Calculated properties

DFT-HSE06 predicts that La2Ag3CuAl4 (P-4m2) has a mean density of states in a window of roughly ±0.4 eV centred on E_F of 0.515 states/eV per atom.
DFT-r2SCAN predicts that Ru on the Ti site (Ru_Ti) in L12 TiPd3 (1-in-8 replacement) has a mean density of states in a window of roughly ±0.4 eV centred on E_F of 0.409 states/eV per atom, a spin polarization near E_F of -16.05 %, a net spin magnetic moment per cell of 4.132 μ_B and a largest local magnetic moment (spin contribution) of 2.572 μ_B.
DFT-PBEsol predicts that boron-site zinc in BaB₂VO₆ (R3̄) (on 1 of 8 sublattice sites) has a mean density of states in a window of roughly ±0.4 eV centred on E_F of 0.248 states/eV per atom, a spin polarization near E_F of 93.60 %, a net spin magnetic moment per cell of 3 μ_B and a largest local magnetic moment (spin contribution) of 0.952 μ_B.
DFT (LDA) gives Bi on the Sn site (Bi_Sn) in Ba2Ir2SnSi (P4mm) (1-in-4 replacement) a mean density of states in a window of roughly ±0.4 eV centred on E_F of 0.591 states/eV per atom.
v2-sregTM predicts that a neutral Pd vacancy in PtPd6Cu (Fm-3m) (32-atom cell) has a mean density of states in a window of roughly ±0.4 eV centred on E_F of 1.354 states/eV per atom.
DFT-PBEsol gives Nb4Mo3WB4 (Cm) a mean density of states in a window of roughly ±0.4 eV centred on E_F of 0.367 states/eV per atom and an energy relative to the composition-weighted average of NbMoB and NbWB in their Cmcm forms of -0.679 meV per atom.
HSEsol gives a neutral vacancy on the Y sublattice (V_Y) (next to 3 Ca, 12 Mg and 1 Y) in CaMg8Y3 (P3m1) (36-atom simulation cell) a mean density of states in a window of roughly ±0.4 eV centred on E_F of 0.722 states/eV per atom.
HISS predicts that CaPd4Al6 (P-6m2) has a mean density of states in a window of roughly ±0.4 eV centred on E_F of 0.277 states/eV per atom.
HSEsol predicts that Ta2WMoS8 (P-6m2) has a mean density of states in a window of roughly ±0.4 eV centred on E_F of 0.259 states/eV per atom.
DFT (LDA) gives Nb on the Hf site (Nb_Hf) (site 2 of 3) in Hf3S4Te2 (P3m1) (1-in-12 replacement) a mean density of states in a window of roughly ±0.4 eV centred on E_F of 0.312 states/eV per atom.
r2SCAN+D3(BJ)-ATM predicts that ZnOsF6 (R-3) (remark: doubtful: the run may have ended in a false, metastable or unconverged electronic or spin state) has a mean density of states in a window of roughly ±0.4 eV centred on E_F of 0.368 states/eV per atom, a spin polarization near E_F of -100 % and a largest local magnetic moment (spin contribution) of 1.203 μ_B.
DFT (LDA) gives a neutral Ni-on-Ga antisite (Ni_Ga) (11-fold site) in MgNi6Ga8 (R-3) (30-atom simulation cell) a mean density of states in a window of roughly ±0.4 eV centred on E_F of 0.450 states/eV per atom.
HSEsol gives Mg on the W site (Mg_W) in hexagonal WC (P-6m2) (6.25% Mg doping) a mean density of states in a window of roughly ±0.4 eV centred on E_F of 0.202 states/eV per atom.
LAK gives NbRhCu4 (F-43m) a mean density of states in a window of roughly ±0.4 eV centred on E_F of 0.358 states/eV per atom.
DFT-PBEsol predicts that Zn on the W site (Zn_W) (8-fold site) in W2As3 (C2/m) (1-in-12 replacement) has a mean density of states in a window of roughly ±0.4 eV centred on E_F of 0.421 states/eV per atom.
DFT-r2SCAN gives a neutral vacancy on the Sn sublattice (V_Sn) in CrRh2Sn (I4/mmm) (32-atom simulation cell) (remark: doubtful: the average over energy may be far from the value at the Fermi level itself, and can even change the other way) a mean density of states in a window of roughly ±0.4 eV centred on E_F of 0.637 states/eV per atom.